Formula, Space group, Functional, Formation energy [eV per atom]
AcMnTeO6, P-31c, r²SCAN, -2.28